DFT results

With r²SCAN ΔSCF on r²SCAN+rVV10 geometries, we obtain for an N atom (in C4H12HfN2; bonded to 2 C and Hf, and to Zr of the surface) of the adsorbed product of the step O-H* + O-Hf(NMe2)3* → (O)2Hf(NMe2)2* + HNMe2 (earlier: Hf(NMe2)4 binds at O-H and loses NMe2 as HNMe2) on hydroxylated (-111) surface of monoclinic ZrO2 with 4.5 bridging OH groups per nm² (surface coverage 0.75 nm⁻²) (remark: its lab check passed, but had no case like this; the product may have lower forms) a N 1s binding energy (referenced to the vacuum level of the adsorbate-free surface, calibrated to one measured line) of 402.59 eV.
With PBEsol ΔSCF on r²SCAN+rVV10 geometries, we obtain for an N atom (bonded to 2 C and Ti; one of 3 alike) of intact adsorbed Ti(NMe2)4 on Si(100)-(2×1), with one F on each dimer atom (coverage 0.85 per nm²) (remark: its lab check passed, but had no case like this; partly dissociated, with a bond stretched by over 18%; at best metastable, as a reacted form is lower) a N 1s binding energy (referenced to the vacuum level of the adsorbate-free surface, calibrated to one measured line) of 404.12 eV.
With r²SCAN ΔSCF on r²SCAN+rVV10 geometries, we obtain for an N atom (in C10H31N5Ta, which has no bond to the surface; bonded to 2 C and Ta; one of 4 alike) of reacted Ta(NMe2)5 (turned into C10H31N5Ta (with H from the slab, with no bond to the surface)) on β-Si3N4(0001) surface with 6.0 OH and 6.0 NH groups per nm² (surface coverage 0.67 nm⁻²) (remark: its lab check passed, but had no case like this; the surface is metastable, as it has a lower form; other products may be lower) a N 1s binding energy (referenced to the vacuum level of the adsorbate-free surface, calibrated to one measured line) of 404.49 eV, a N 1s BE shift from the substrate signal of 1.67 eV, an initial-state part of BE(N 1s) − BE(substrate N 1s) of 1.43 eV and a N 1s final-state shift vs. the substrate line of 0.24 eV.
With PBEsol ΔSCF on r²SCAN+rVV10 geometries, we obtain for a surface N atom (bonded to 2 H and Al, and to Al of the adsorbate; donating 2 H bonds to N; 0.1 Å above the adsorbate-free surface's top heavy atom) beside intact adsorbed AlMe3 on AlN(10-10), with one NH2 on each top Al and one H on each top N (coverage 1.08 per nm²) (remark: its lab check passed, but had no case like this) a N 1s binding energy (referenced to the vacuum level of the adsorbate-free surface, calibrated to one measured line) of 402.70 eV and a N 1s BE shift from the substrate signal of 1.76 eV.
With r²SCAN ΔSCF on r²SCAN+rVV10 geometries, we obtain for an N atom (in C12H30N4W; bonded to C and W, and to Hf of the surface) of reacted W(NtBu)2(NMe2)2 (turned into C12H31N4OW (with OH from the slab, on Hf and O)) on hydroxylated m-HfO2(-111) slab with 2.3 singly coordinated and 2.3 bridge-bonded OH groups per nm² of surface (surface coverage 0.57 nm⁻²) (remark: its lab check passed, but had no case like this; other products may be lower) a N 1s binding energy (referenced to the vacuum level of the adsorbate-free surface, calibrated to one measured line) of 401.75 eV.
With RPBE ΔSCF on r²SCAN+rVV10 geometries, we obtain for an N atom (bonded to 2 C and Si) of intact adsorbed SiH3(NMe2) on Ru(0001) surface with a monolayer of hydrogen adsorbed at fcc hollow sites (surface coverage 0.99 nm⁻²) (remark: its lab check passed, but had no case like this) a N 1s core-level binding energy relative to EF (calibrated against one experimental peak) of 398.56 eV.
Calculations on an N atom (in a molecule with no bond to the surface; bonded to 2 H and N; accepting an H bond from O, donating an H bond to O) of intact adsorbed Me2NNH2 on (101) surface of α-cristobalite SiO2 with a single-silanol density of 4.9 nm⁻² (surface coverage 0.61 nm⁻²) with HSE06 ΔSCF on r²SCAN+rVV10 geometries (remark: its lab check passed, but had no case like this) yield a N 1s binding energy (referenced to the vacuum level of the adsorbate-free surface, calibrated to one measured line) of 406.42 eV.